First-principles data

| Formula | Space group | Case | Method | Remark | Result |
|---|---|---|---|---|---|
| GaP | - | H_i center, best-case growth conditions for incorporation, μ_H = -0.71 eV with the elemental standard state as zero | r2SCAN with HSE06 band edges | not checked against measurements | E_form at the VBM (q = +1) 1.19 eV; E_form at the VBM (q = -1) 3.74 eV; defect formation energy at mid-gap 2.32 eV |
| MgO | - | N_i center, best-case growth conditions for incorporation, μ_N = -1.03 eV with the elemental standard state as zero | r2SCAN with HSE06 band edges | a lower state may be missing; not checked against measurements | E_form at the VBM (q = +1) 5.00 eV; E_form at the VBM (q = 0) 7.48 eV; E_form at the VBM (q = -1) 11.42 eV; E_form at the VBM (q = -2) 18.38 eV; defect formation energy at mid-gap 7.48 eV |
| HfZrO4 | Cmmm | P on O's site, on the 4g site with 1 Hf + 2 Zr neighbours at a mean 2.10 Å, in the growth that favours it most, with chemical potentials relative to the elements of 0 eV for P and -3.99 eV for O | r2SCAN with HSE06 band edges | the host itself is unstable; the chemical potentials are unsure; not checked against measurements | E_form at the VBM (q = +4) -8.29 eV; E_form at the VBM (q = +3) -5.57 eV; E_form at the VBM (q = +1) 1.03 eV; E_form at the VBM (q = 0) 4.22 eV; E_form at the VBM (q = -1) 6.97 eV |
| α-Ga2O3 | No. 167 | Pt_Ga center, under the most favourable growth conditions for the dopant, Δμ_Pt = 0 eV and Δμ_Ga = -3.53 eV relative to the elemental phases | r2SCAN with HSE06 band edges | not checked against measurements | E_form at the VBM (q = +2) -2.68 eV; E_form at the VBM (q = +1) -1.92 eV; E_form at the VBM (q = -1) 6.72 eV; defect formation energy at mid-gap 0.40 eV |
| B-Nb2O5 | No. 15 | F_O center, Wyckoff 8f, CN = 2 (Nb), ⟨d⟩ = 1.94 Å, best-case growth for this defect, μ − μ(element) = -3.88 eV for F and -3.19 eV for O | r2SCAN with HSE06 band edges + a polaron self-interaction correction | not checked against measurements | E_form at the VBM (q = 0) 0.33 eV |
| 3C-SiC | No. 216 | Ag_Si center, under the most favourable growth conditions for the dopant, Δμ_Ag = 0 eV and Δμ_Si = -0.59 eV relative to the elemental phases | r2SCAN with HSE06 band edges | not converged with the cell's size; not checked against measurements | E_form at the VBM (q = 0) 6.15 eV; E_form at the VBM (q = -1) 7.92 eV; E_form at the VBM (q = -2) 10.21 eV; defect formation energy at mid-gap 6.15 eV |
| hawleyite (CdS) | - | As_Cd center, under the most favourable growth conditions for the dopant, Δμ_As = 0 eV and Δμ_Cd = -1.28 eV relative to the elemental phases | r2SCAN with HSE06 band edges + a hydrogenic model with r2SCAN's band mass | not checked against measurements | E_form at the VBM (q = 0) 2.09 eV |
| rhombohedral Bi2Te3 | - | Al on Bi's site, in the growth that favours it most, with chemical potentials relative to the elements of -1.21 eV for Al and -0.57 eV for Bi | r2SCAN+rVV10 with HSE06 band edges | the defect may not keep this charge in a larger cell; not checked against measurements | E_form at the VBM (q = -1) 1.51 eV; E_form at the VBM (q = -2) 2.60 eV |
| TiZrPb2O6 | No. 160 | Ta_i center, best-case growth conditions for incorporation, μ_Ta = -5.25 eV with the elemental standard state as zero | r2SCAN with HSE06 band edges | a lower state may be missing; the guest may have taken a host atom's site; not checked against measurements | E_form at the VBM (q = +4) -4.63 eV; E_form at the VBM (q = +3) -1.64 eV |
| α-quartz GeO2 | No. 152 | Mo_i center, best-case growth conditions for incorporation, μ_Mo = -1.06 eV with the elemental standard state as zero | r2SCAN with HSE06 band edges | a lower state may be missing; an unsure finite-size correction; not checked against measurements | E_form at the VBM (q = +6) -8.81 eV; E_form at the VBM (q = +5) -8.15 eV; E_form at the VBM (q = +4) -6.97 eV; E_form at the VBM (q = +3) -5.43 eV; E_form at the VBM (q = +2) -2.48 eV; defect formation energy at mid-gap 2.79 eV |
| monoclinic As2Se3 | No. 14 | Na_i center, best-case growth conditions for incorporation, μ_Na = -2.1 eV with the elemental standard state as zero | r2SCAN+rVV10 with HSE06 band edges | a lower state may be missing; not checked against measurements | E_form at the VBM (q = +1) -0.34 eV; defect formation energy at mid-gap 0.66 eV |
| wurtzite BeO | No. 186 | Sb_Be center, each chemical potential set to the energy per atom of the pure element | HSE06 hybrid DFT | not converged with the cell's size; not checked against measurements | E_form at the VBM (q = -4) 42.72 eV |
| GaAs | - | Au_i center, best-case growth conditions for incorporation, μ_Au = 0 eV with the elemental standard state as zero | r2SCAN with HSE06 band edges | a lower state may be missing; not checked against measurements | E_form at the VBM (q = +1) 1.91 eV; E_form at the VBM (q = -1) 4.22 eV; defect formation energy at mid-gap 2.58 eV |
| AlSb | F-43m | P on Sb's site, in the growth that favours it most, with chemical potentials relative to the elements of -1.46 eV for P and -0.48 eV for Sb | r2SCAN+rVV10 with HSE06 band edges | not checked against measurements | E_form at the VBM (q = 0) 0.43 eV; defect formation energy at mid-gap 0.43 eV |
| t-ZrO2 | - | Si_O center, under the most favourable growth conditions for the dopant, Δμ_Si = -0.1 eV and Δμ_O = -4.64 eV relative to the elemental phases | r2SCAN with HSE06 band edges | not checked against measurements | E_form at the VBM (q = +5) -15.55 eV; E_form at the VBM (q = +4) -12.02 eV; E_form at the VBM (q = +2) -2.00 eV; E_form at the VBM (q = +1) 2.26 eV; E_form at the VBM (q = 0) 6.53 eV; E_form at the VBM (q = -1) 11.39 eV |
| AlIn3As4 | No. 215 | Hf_Al center, ordered phase of the alloy, optimal growth conditions for incorporation, chemical potentials of -1.63 eV (Hf) and -0.49 eV (Al) relative to their elemental references | r2SCAN+rVV10 with HSE06 band edges | not checked against measurements | E_form at the VBM (q = +1) 0.74 eV; defect formation energy at mid-gap 1.26 eV |
| InN | - | Zn_i center, with the chemical potential of zinc at -0.03 eV with respect to the elemental reference phase | r2SCAN with HSE06 band edges + a hydrogenic model with r2SCAN's band mass | an unsure finite-size correction; a lower state may be missing; not checked against measurements | E_form at the VBM (q = +1) 0.36 eV; E_form at the VBM (q = 0) 1.03 eV |
| orthorhombic YF3 | No. 62 | Sn_Y center, under the most favourable growth conditions for the dopant, Δμ_Sn = -0.88 eV and Δμ_Y = -8.32 eV relative to the elemental phases | r2SCAN with HSE06 band edges | not checked against measurements | E_form at the VBM (q = +1) -3.75 eV; E_form at the VBM (q = 0) 1.46 eV; E_form at the VBM (q = -1) 6.19 eV; E_form at the VBM (q = -2) 15.44 eV; E_form at the VBM (q = -3) 24.97 eV; defect formation energy at mid-gap 1.06 eV |
| ZnO | - | Hf_Zn center, under the most favourable growth conditions for the dopant, Δμ_Hf = -4.84 eV and Δμ_Zn = 0 eV relative to the elemental phases | r2SCAN with HSE06 band edges | not checked against measurements | E_form at the VBM (q = +2) -3.29 eV; defect formation energy at mid-gap -0.75 eV |
| h-BN | P63/mmc | interstitial F, in the growth that favours it most, with chemical potentials relative to the elements of -3.43 eV for F | r2SCAN+rVV10 with HSE06 band edges + a polaron self-interaction correction | a lower state may be missing; not checked against measurements | E_form at the VBM (q = 0) 3.14 eV |
| 2H-WS2 | P63/mmc | Ca on W's site, in the growth that favours it most, with chemical potentials relative to the elements of -4.95 eV for Ca and -2.74 eV for W | r2SCAN+rVV10 with HSE06 band edges | not checked against measurements | E_form at the VBM (q = 0) 4.79 eV; E_form at the VBM (q = -1) 5.07 eV; E_form at the VBM (q = -2) 5.90 eV; defect formation energy at mid-gap 4.28 eV |
| zinc-blende GeSi | F-43m | Al on Si's site, in the growth that favours it most, with chemical potentials relative to the elements of 0 eV for Al and 0 eV for Si | r2SCAN with HSE06 band edges | not checked against measurements | E_form at the VBM (q = -1) 0.70 eV; defect formation energy at mid-gap 0.15 eV |
| Aurivillius-phase Ta2Bi2SrO9 | No. 36 | Sn_Bi center, under the most favourable growth conditions for the dopant, Δμ_Sn = -1.11 eV and Δμ_Bi = 0 eV relative to the elemental phases | r2SCAN with HSE06 band edges | not checked against measurements | E_form at the VBM (q = +1) -0.92 eV; E_form at the VBM (q = 0) 1.69 eV; E_form at the VBM (q = -1) 3.91 eV; defect formation energy at mid-gap 0.97 eV |
| alpha-AlF3 | R-3c | interstitial Ru, in the growth that favours it most, with chemical potentials relative to the elements of 0 eV for Ru | r2SCAN with HSE06 band edges | a lower state may be missing; not checked against measurements | E_form at the VBM (q = +1) 1.03 eV; E_form at the VBM (q = 0) 9.04 eV; E_form at the VBM (q = -1) 17.49 eV; E_form at the VBM (q = -2) 27.37 eV; defect formation energy at mid-gap 6.29 eV |